Computed values

At the r2SCAN+rVV10 level, kermesite (Sb2OS2) [P-1] (at 300 K) shows a lattice thermal conductivity of 2.1 W/(m K), an isotopically pure lattice thermal conductivity of 2.1 W/(m K), a lattice thermal conductivity in 100 nm grains of 1.7 W/(m K), a lattice thermal diffusivity of 1.3 mm²/s, an isochoric heat capacity of 1.65 MJ/(m³ K) and a heat capacity weighted anharmonic linewidth percent of frequency of 2.7.
At the r2SCAN+U level, betaII-dilithium manganese silicate (temp. 600 K) shows a lattice thermal conductivity (a) of 6.1 W/(m K), a lattice thermal conductivity (b) of 3.2 W/(m K) and a lattice thermal conductivity (c) of 4.7 W/(m K).
At the r2SCAN level, BaZr<sub>3</sub>O<sub>4</sub>F<sub>6</sub> [Fm-3m] (temp. 600 K) shows a lattice thermal conductivity of 2.2 W/(m K), an isotopically pure lattice thermal conductivity of 2.2 W/(m K), a lattice thermal conductivity in 100 nm grains of 1.9 W/(m K), a lattice thermal diffusivity of 0.67 mm²/s, an isochoric heat capacity of 3.26 MJ/(m³ K) and a heat capacity weighted anharmonic linewidth percent of frequency of 4.3.
According to r2SCAN+rVV10, ordered CdGe<sub>0.5</sub>Si<sub>0.5</sub>As<sub>2</sub> [I-4] (temp. 300 K) has a lattice thermal conductivity (a) of 7.1 W/(m K), a lattice thermal conductivity (b) of 7.1 W/(m K) and a lattice thermal conductivity (c) of 6.4 W/(m K).
According to r2SCAN, K5Pr4Si4O16F [I-4] (at 300 K) has a lattice thermal conductivity (a) of 2.0 W/(m K), a lattice thermal conductivity (b) of 2.0 W/(m K) and a lattice thermal conductivity (c) of 2.5 W/(m K).
At the r2SCAN+U level, β-LVOP (temp. 600 K) shows a lattice thermal conductivity of 2.3 W/(m K), an isotopically pure lattice thermal conductivity of 2.3 W/(m K), a lattice thermal conductivity in 100 nm grains of 2.1 W/(m K), a lattice thermal diffusivity of 0.66 mm²/s, an isochoric heat capacity of 3.45 MJ/(m³ K) and a heat capacity weighted anharmonic linewidth percent of frequency of 7.6.
According to r2SCAN, alpha-hafnium oxyphosphate [C2/m] (temp. 300 K) has a lattice thermal conductivity (a) of 4.8 W/(m K), a lattice thermal conductivity (b) of 9.0 W/(m K) and a lattice thermal conductivity (c) of 3.2 W/(m K).
According to r2SCAN, beta′-MoO3 [P21/c] (at 300 K) has a lattice thermal conductivity (a) of 7.4 W/(m K), a lattice thermal conductivity (b) of 3.5 W/(m K) and a lattice thermal conductivity (c) of 4.9 W/(m K).